First-principles data

CaMg₅As₄ [P3̄m1], (112̄0) face, 8.6 Å film by r²SCAN+D4 -> E_vac − E_VBM 4.5 eV
ordered K₀.₈Na₀.₂At [R3̄m], (112̄0) face, 5.0 Å film by HSE06 -> E_vac − E_VBM 6.0 eV
Hf₂Ti₂SnS₁₀, substitutional Te impurity at the S site (next to 1 Sn and 2 Ti) in a sheet, 1 in 30 by TM -> E_vac − E_VBM 6.2 eV
ordered PbS₀.₂Te₀.₈ [C2/m], (100) face, 12.9 Å film by PBEsol -> E_vac − E_VBM 4.9 eV
ordered In₀.₂Ga₀.₈P₀.₂As₀.₈ [R3m], (112̄0) face, 8.1 Å film by HSE06 -> E_vac − E_VBM 5.5 eV
PbMnBr₄ [P2/m], ultrathin sheet, 2 layers by r²SCAN+rVV10 -> E_vac − E_VBM 6.7 eV
TlIn₄I₅ [Immm], (100) face, 4.8 Å film by r²SCAN -> E_vac − E_VBM 5.5 eV
hexagonal YH₃O₃ [P6₃/m], (0001) face, 5.2 Å film by vdW-DF3-opt1 -> E_vac − E_VBM 5.7 eV